DFT results

With HSE06-D3(BJ)//r2SCAN+rVV10, we obtain for the etch step (*Si)2(*SiCl)Si• + SF6(g) → (*Si)2(*SiCl)SiF + SF5(g) (the dangling bond taking F from SF6) on (2×1) Si(100) with one chlorine atom chemisorbed on each atom of the surface dimers (computational cell spanning 1.18 nm² in the surface plane) (remark: not checked against measurements) a ΔE_ads prior to reaction (< 0 when bound) of -0.23 eV, a ΣE(isolated products) − ΣE(isolated reactants) of -1.29 eV, a ΔE_rxn from isolated reactants to adsorbed products (before desorption) of -1.55 eV and a desorption energy of the gas-phase product of 0.26 eV.
With r2SCAN+rVV10, we obtain for the etch step F2(g) → F (near the surface, with no covalent bond to it) + F (on the site's own Si), with none of the surface's bonds parted, where F isn't free, but shares its unpaired electron with O, 2.1 Å away (the first reaction of F2 near the Si-O back bond of (*O)3SiF) on α-cristobalite SiO2(101) with 4.9 ≡Si-OH per nm² (one OH per surface Si bearing it) (simulation cell with a 1.63 nm² cross-section parallel to the surface) (remark: not checked against measurements) a ΔE_ads before reaction (negative if bound) of -0.20 eV.
With rev-vdW-DF2//r2SCAN+rVV10, we obtain for the etch step (*Ge)2GeCl2 + HCl(g) → (*Ge)GeCl3 + *GeH (HCl breaking the Ge-Ge back bond; once the site has reacted with 1 Cl2) on Si0.5Ge0.5(100)-(2×1), with one Cl on each dimer atom (at a site where one Ge atom starts bonded to Cl at 2.14, Cl at 2.25, Ge at 2.43, Ge at 2.53 Å, 1.22 nm² cell) (remark: not checked against measurements; includes the strain of a crowded layer; one random arrangement of the alloy) a ΔE_ads before reaction (negative if bound) of -0.30 eV and a reaction energy from the separated reactants to the product of -0.55 eV.